Calculated properties

When gaseous SnH2(NMe3) (name: dihydrido(trimethylamine)tin) is calculated with binary-encounter-Bethe (BEB) theory on G0W0 levels//ωB97X-D3(BJ) (remark: not checked against measurements), the electron-impact TICS at 50 eV is 16.9 Å², the electron-impact TICS at 70 eV is 17.2 Å², the electron-impact TICS at 100 eV is 16.2 Å², the electron-impact TICS at 200 eV is 12.3 Å², the electron-impact TICS at 500 eV is 6.99 Å² and the electron-impact TICS at 1000 eV is 4.18 Å².
We ran binary-encounter-Bethe (BEB) theory on G0W0 levels//ωB97X-D3(BJ) on gaseous Rh(cod) (name: (1,5-cyclooctadiene)rhodium) (remark: not checked against measurements) and found that its electron-impact TICS at 50 eV is 30.4 Å², its electron-impact TICS at 70 eV is 31.5 Å², its electron-impact TICS at 100 eV is 30.3 Å², its electron-impact TICS at 200 eV is 23.8 Å², its electron-impact TICS at 500 eV is 13.9 Å² and its electron-impact TICS at 1000 eV is 8.40 Å².
When gaseous Co(CO)2(NO)(py) (name: dicarbonyl(nitrosyl)(pyridine)cobalt) is calculated with binary-encounter-Bethe (BEB) theory on G0W0 levels//ωB97X-D3(BJ) (remark: not checked against measurements; spin-contaminated), the electron-impact TICS at 50 eV is 23.8 Å², the electron-impact TICS at 70 eV is 26.1 Å², the electron-impact TICS at 100 eV is 26.5 Å², the electron-impact TICS at 200 eV is 22.6 Å², the electron-impact TICS at 500 eV is 14.2 Å² and the electron-impact TICS at 1000 eV is 8.86 Å².
When gaseous Sn(OH)(iPr-amd) (name: (N,N'-diisopropylacetamidinato)(hydroxo)tin) is calculated with binary-encounter-Bethe (BEB) theory on Hartree-Fock orbitals with an ωB97M-V threshold (remark: not checked against measurements), the electron-impact TICS at 50 eV is 27.4 Å², the electron-impact TICS at 70 eV is 29.2 Å², the electron-impact TICS at 100 eV is 28.6 Å², the electron-impact TICS at 200 eV is 22.8 Å², the electron-impact TICS at 500 eV is 13.4 Å² and the electron-impact TICS at 1000 eV is 8.14 Å².
We ran binary-encounter-Bethe (BEB) theory on G0W0 levels//ωB97X-D3(BJ) on gaseous Sb(SiMe3)3 (name: tris(trimethylsilyl)antimony) (remark: not checked against measurements) and found that its electron-impact TICS at 50 eV is 45.5 Å², its electron-impact TICS at 70 eV is 46.3 Å², its electron-impact TICS at 100 eV is 43.6 Å², its electron-impact TICS at 200 eV is 33.0 Å², its electron-impact TICS at 500 eV is 18.6 Å² and its electron-impact TICS at 1000 eV is 11.1 Å².
We ran binary-encounter-Bethe (BEB) theory on G0W0 levels//ωB97X-D3(BJ) on gaseous HfCl(OH) (name: chloro(hydroxo)hafnium) (remark: not checked against measurements; the spin-orbit correction may lower a closed shell slightly too much) and found that its electron-impact TICS at 50 eV is 10.8 Å², its electron-impact TICS at 70 eV is 11.0 Å², its electron-impact TICS at 100 eV is 10.4 Å², its electron-impact TICS at 200 eV is 8.09 Å², its electron-impact TICS at 500 eV is 4.70 Å² and its electron-impact TICS at 1000 eV is 2.84 Å².
We ran binary-encounter-Bethe (BEB) theory on G0W0 levels//ωB97X-D3(BJ) on gaseous Ru(CO)4(PH3) (name: tetracarbonyl(phosphine)ruthenium) (remark: not checked against measurements) and found that its electron-impact TICS at 50 eV is 21.1 Å², its electron-impact TICS at 70 eV is 22.7 Å², its electron-impact TICS at 100 eV is 22.6 Å², its electron-impact TICS at 200 eV is 18.7 Å², its electron-impact TICS at 500 eV is 11.3 Å² and its electron-impact TICS at 1000 eV is 6.96 Å².
When gaseous Hf(NMe2)2 (name: bis(dimethylamido)hafnium) is calculated with binary-encounter-Bethe (BEB) theory on G0W0 levels//ωB97X-D3(BJ) (remark: not checked against measurements), the electron-impact TICS at 50 eV is 23.4 Å², the electron-impact TICS at 70 eV is 24.0 Å², the electron-impact TICS at 100 eV is 22.8 Å², the electron-impact TICS at 200 eV is 17.7 Å², the electron-impact TICS at 500 eV is 10.2 Å² and the electron-impact TICS at 1000 eV is 6.15 Å².
We ran binary-encounter-Bethe (BEB) theory on G0W0 levels//ωB97X-D3(BJ) on gaseous Co(MeCp)2 (name: bis(methylcyclopentadienyl)cobalt) (remark: not checked against measurements) and found that its electron-impact TICS at 50 eV is 32.8 Å², its electron-impact TICS at 70 eV is 34.7 Å², its electron-impact TICS at 100 eV is 34.1 Å², its electron-impact TICS at 200 eV is 27.7 Å², its electron-impact TICS at 500 eV is 16.7 Å² and its electron-impact TICS at 1000 eV is 10.3 Å².
We ran binary-encounter-Bethe (BEB) theory on G0W0 levels//ωB97X-D3(BJ) on gaseous Ru(CO)(PMe3) (name: carbonyl(trimethylphosphine)ruthenium) (remark: not checked against measurements; a ground state's spin is unsure) and found that its electron-impact TICS at 50 eV is 25.6 Å², its electron-impact TICS at 70 eV is 26.5 Å², its electron-impact TICS at 100 eV is 25.4 Å², its electron-impact TICS at 200 eV is 20.0 Å², its electron-impact TICS at 500 eV is 11.6 Å² and its electron-impact TICS at 1000 eV is 7.04 Å².
When gaseous GeH2(NH3) (name: amminedihydridogermanium) is calculated with binary-encounter-Bethe (BEB) theory on G0W0 levels//ωB97X-D3(BJ) (remark: not checked against measurements), the electron-impact TICS at 50 eV is 8.81 Å², the electron-impact TICS at 70 eV is 8.71 Å², the electron-impact TICS at 100 eV is 8.03 Å², the electron-impact TICS at 200 eV is 5.93 Å², the electron-impact TICS at 500 eV is 3.30 Å² and the electron-impact TICS at 1000 eV is 1.96 Å².
We ran binary-encounter-Bethe (BEB) theory on G0W0 levels//ωB97X-D3(BJ) on gaseous AlMe(OH2) (name: aqua(methyl)aluminium) (remark: not checked against measurements) and found that its electron-impact TICS at 50 eV is 10.3 Å², its electron-impact TICS at 70 eV is 10.3 Å², its electron-impact TICS at 100 eV is 9.63 Å², its electron-impact TICS at 200 eV is 7.26 Å², its electron-impact TICS at 500 eV is 4.13 Å² and its electron-impact TICS at 1000 eV is 2.47 Å².
When gaseous Pt(CO)2(NMe3) (name: dicarbonyl(trimethylamine)platinum) is calculated with binary-encounter-Bethe (BEB) theory on Hartree-Fock orbitals with an ωB97M-V threshold (remark: not checked against measurements), the electron-impact TICS at 50 eV is 19.7 Å², the electron-impact TICS at 70 eV is 21.4 Å², the electron-impact TICS at 100 eV is 21.4 Å², the electron-impact TICS at 200 eV is 17.6 Å², the electron-impact TICS at 500 eV is 10.7 Å² and the electron-impact TICS at 1000 eV is 6.56 Å².
When gaseous MnCp(CO)2(PH3) (name: dicarbonyl(cyclopentadienyl)(phosphine)manganese) is calculated with binary-encounter-Bethe (BEB) theory on G0W0 levels//ωB97X-D3(BJ) (remark: not checked against measurements), the electron-impact TICS at 50 eV is 25.3 Å², the electron-impact TICS at 70 eV is 27.1 Å², the electron-impact TICS at 100 eV is 26.9 Å², the electron-impact TICS at 200 eV is 22.1 Å², the electron-impact TICS at 500 eV is 13.4 Å² and the electron-impact TICS at 1000 eV is 8.22 Å².
We ran binary-encounter-Bethe (BEB) theory on G0W0 levels//ωB97X-D3(BJ) on gaseous PtMe3 (name: trimethylplatinum) (remark: not checked against measurements) and found that its electron-impact TICS at 50 eV is 17.4 Å², its electron-impact TICS at 70 eV is 18.0 Å², its electron-impact TICS at 100 eV is 17.4 Å², its electron-impact TICS at 200 eV is 13.7 Å², its electron-impact TICS at 500 eV is 8.00 Å² and its electron-impact TICS at 1000 eV is 4.84 Å².
We ran binary-encounter-Bethe (BEB) theory on G0W0 levels//ωB97X-D3(BJ) on gaseous Mo(OEt) (name: ethoxomolybdenum) (remark: not checked against measurements) and found that its electron-impact TICS at 50 eV is 14.3 Å², its electron-impact TICS at 70 eV is 14.9 Å², its electron-impact TICS at 100 eV is 14.4 Å², its electron-impact TICS at 200 eV is 11.4 Å², its electron-impact TICS at 500 eV is 6.72 Å² and its electron-impact TICS at 1000 eV is 4.08 Å².